Formula & Case & Functional & Remark & Result \\
\hline
a parallel bilayer of BN sliding from Ab Bc to Ab Ca stacking & under a vertical pressure of 8 GPa, sites lettered from the bottom, anions in capitals & r²SCAN+rVV10 & this method missed its lab check & width of a shear stacking boundary according to the Frenkel-Kontorova model 3.93 nm \\
I in place of one Si atom 5.4 Å below the Si-terminated C49-TiSi2(021) surface & axes a < c < b & rev-vdW-DF2 & this method missed its lab check on pure metals; the real surface would probably be partly covered by its own adatoms & I-for-Si substitutional energy with μ(I) = E(HI, gas) − ½E(H$_{2}$, gas) and μ(Si) = E(solid Si) per atom 3.22 eV \\
AlN & point defect Ir$_{Al}$, defects of charge +2 at 1×10²⁰ cm⁻³, no scattering by free electrons or holes, mean over crystal directions & HSE06 (partly with r²SCAN force constants) + T-matrix and Boltzmann transport & the same calculation in r2SCAN missed its lab check on dopants that give free carriers; the defect's scattering is probably a little low; from a small supercell, whose images affect the defect strongly & 200 K lattice thermal conductivity 118 W/mK; 400 K lattice thermal conductivity 82.9 W/mK; 600 K lattice thermal conductivity 63.4 W/mK \\
m-HfO$_{2}$ (110) slab in vacuum (P21/c, 8 cation layers) & with 3 adsorbed HF per face in a 38 Å² surface unit cell & r²SCAN+rVV10 & not checked against measurements & CN_eff (cation layer 1 from the surface, two-face average) 6.5; CN_eff (cation layer 2 from the surface, two-face average) 6.8; CN_eff (cation layer 3 from the surface, two-face average) 6.7; CN_eff (cation layer 4 from the surface, two-face average) 6.8 \\